AM05 run on Mg3Au2Zn [P4/mmm] finished: density of states within about 0.4 eV of the Fermi energy = 0.288 states/eV per atom
Stillinger-Weber (force field) run on CdTe [P42/mnm], (110) surface, 8.4 Å film finished: surface energy γ = 0.6 J/m2
DFT (r2SCAN) run on Ba5Ga (110) [No. 123], thickness t = 8.8 Å finished: surface energy γ = 0.3 J/m2
optB88-vdW run on LaRhIn2 [Cmcm], (001) surface, 4.0 Å film (remark: doubtful) finished: density of states within about 0.2 eV of the Fermi energy = 1.501 states/eV per atom